At the transition-state theory on ωB97M-V//r²SCAN+rVV10 with a CCSD(T) cluster correction level, the reaction O-H* + SiMe3Cl → O-SiMe3* + HCl (first ligand exchange) on amorphous SiO2 surface with an OH density of 4.1 nm⁻² (A = 1.45 nm² per surface cell) (remark: r2SCAN+rVV10 missed its lab check on barriers; one patch of a glass that a learned potential made; the reference surface relaxed to a lower form) shows a log10 of the number of barrier crossings per second per free site from the gas at 1 Torr, 100 °C of -8.4, a log10 of the number of barrier crossings per second per free site from the gas at 1 Torr, 200 °C of -6.6, a log10 of the number of barrier crossings per second per free site from the gas at 1 Torr, 300 °C of -5.4, a log10 of the number of barrier crossings per second per free site from the gas at 1 Torr, 400 °C of -4.6, a common logarithm of the rate constant in s⁻¹ for the adsorbed reactant to cross the barrier at 100 °C of -7.3 and a common logarithm of the rate constant in s⁻¹ for the adsorbed reactant to cross the barrier at 200 °C of -3.4.
According to LAK on r²SCAN geometries, a Zn atom (neighbours O at 1.92, 1.96, 2.00 and 2.33 Å; nearest metal Zn at 2.93 Å; 1.73 Å from the defect) at an O vacancy (charge +1; the missing O was bonded to 1 In and 2 Zn; nearest metals Zn at 1.7 Å, In at 1.9 Å, Zn at 2.3 Å, In at 3.3 Å and Zn at 3.3 Å) in amorphous InGaZnO4 (cooled at 270 K/ps) (remark: not checked against measurements; a learned potential made the glass; it may ionize in a larger cell; the isotropic part lacks core polarization; this form is never the stable one in HSE06) has a ⁶⁷Zn isotropic hyperfine parameter A_iso of 44.8 MHz, a ⁶⁷Zn HFC tensor principal value of least magnitude of 39.0 MHz, a principal value of A(⁶⁷Zn) with the second-largest magnitude of 41.6 MHz and a largest-magnitude principal component of the zinc-67 hyperfine interaction of 53.9 MHz.
According to r²SCAN, the hcp Ru (21-31) twin grain boundary with Ta solute atoms (1.07 solute atoms/nm²) (remark: this method missed its lab check) has a segregation energy at the most favorable segregation site, referenced to the lowest-energy bulk Ru site (negative means segregation is favorable) of -0.58 eV.